When bond scission in Ni(PF₃)₂* to give Ni(PF₃)* and PF₃* on NiSi(010) with a mixed Ni–Si termination (axis convention b < a < c) is calculated with rev-vdW-DF2, the Ni-P distance in the transition state (breaking bond) is 2.21 Å, the magnitude of the transition state's imaginary frequency (rigid slab) is 50 cm-1, the net Bader charge on the adsorbate in the transition state is -0.24 e and the zero-point correction to the forward barrier is -0.02 eV.